{"formula": "NbGaO4(001) slab", "sg": "P2/c", "case": "7.4 Å film", "xc": "TM", "VBM depth below vacuum [eV]": 6.74}
{"formula": "KNCO(11-20) slab", "sg": "R3m", "case": "12.5 Å film", "xc": "DFT (PBEsol)", "VBM depth below vacuum [eV]": 5.64}
{"formula": "Zn2CdS2Se(11-20) slab", "sg": "R3m", "case": "7.9 Å film", "xc": "DFT (r2SCAN)", "VBM depth below vacuum [eV]": 6.15}
{"formula": "In2TeSe", "sg": "P-3m1", "case": "sheet, 2 layers", "xc": "TASK", "VBM depth below vacuum [eV]": 5.80}
{"formula": "SrAuBi", "sg": "P63mc", "case": "(11-20) surface, 7.2 Å film", "xc": "HSEsol+SOC", "remark": "doubtful: the k-points may have missed a band edge, or a crossing of bands", "VBM depth below vacuum [eV]": 3.92}
{"formula": "Lu2CAt2", "sg": "P-3m1", "case": "sheet, 3 layers", "xc": "OFR2", "VBM depth below vacuum [eV]": 4.23}
{"formula": "ZrCuTlSe3(110) slab", "sg": "Cmcm", "case": "3.7 Å film", "xc": "DFT (LDA)", "VBM depth below vacuum [eV]": 4.70}
{"formula": "ZrNH(110) slab", "sg": "F-43m", "case": "8.8 Å film", "xc": "DFT (LDA)", "VBM depth below vacuum [eV]": 4.70}
{"formula": "gamma′-GaSe", "sg": "R-3m", "case": "2D sheet, 1 layer", "experiment": "GaSe (phase not stated): ionisation energy 5.4 eV", "xc": "PBEsol+D3(BJ)", "VBM depth below vacuum [eV]": 5.70}
{"formula": "BiBaS2F(100) slab", "sg": "P4/nmm", "case": "10.5 Å film", "xc": "HISS+SOC", "VBM depth below vacuum [eV]": 4.89}
{"formula": "Bi2CaO4(001) slab", "sg": "C2/m", "case": "12.2 Å film", "xc": "WC", "VBM depth below vacuum [eV]": 5.50}
{"formula": "CuSrO6I(11-20) slab", "sg": "P312", "case": "5.1 Å film", "xc": "DFT (r2SCAN)", "VBM depth below vacuum [eV]": 6.34}